the reaction Mo((CH3)3CN)2(C2H5)Cl* → Mo((CH3)3CN)2Cl* + C2H5* on Mo(110) by harmonic transition-state theory on optB88-vdW//rev-vdW-DF2 (remark: the same calculation in rev-vdW-DF2 missed its lab check on barriers; an earlier saddle may be higher) → log10 of the backward rate constant in s⁻¹ (300 °C, per site at unit coverages) 7.7
SiH* dissociation to H* and Si* on the Si-terminated (112) surface of tetragonal MoSi₂ by harmonic transition-state theory on r²SCAN+rVV10//rev-vdW-DF2 (remark: the same calculation in rev-vdW-DF2 missed its lab check on barriers; the saddle is mainly another motion than the bond's breaking) → log10 of the backward rate constant in s⁻¹ (300 °C, per site at unit coverages) 5.6